First-principles data

Crystal & Space group & System & Functional & Remark & Result & measured \\
\hline
In2S8Zn5 & I-4m2, tetragonal & under uniaxial strain of -0.8% in the [110] direction & PBEsol & - & cell volume per atom 21.1 Å3/atom & - \\
CuCdAlO3 & Cm & - & revTPSS & doubtful: it includes the strain energy of another functional's geometry & E_form -1.52 eV atom⁻¹ & - \\
VRh7 & P-6m2 & on the lattice of VCo7 & r²SCAN+rVV10 & - & average DOS within approximately ±0.2 eV of the Fermi level 0.807 states/eV per atom & - \\
ZnTe (zinc telluride) & P42/mnm, tetragonal & - & HSE06 & - & calculated energy gap 2.24 eV & ZnTe (zincblende, F-43m): band gap 2.3 eV \\
CGe4Si4Sn & Cm, monoclinic & - & r2SCAN & - & cell volume per atom 19.9 Å3/atom & - \\
HfVPt2Se8 & P2/m & spins alternating (010) planes & r²SCAN+D3(BJ) & - & cell volume per atom 22.2 Å3/atom & - \\
As2BaPd2 & C2/m, monoclinic & at 3 gigapascals & r2SCAN & - & cell volume per atom 20.5 Å3/atom & - \\
InNb2Rh2Sb & I-42d, tetragonal & - & MS0 & - & cell volume per atom 19.3 Å3/atom & - \\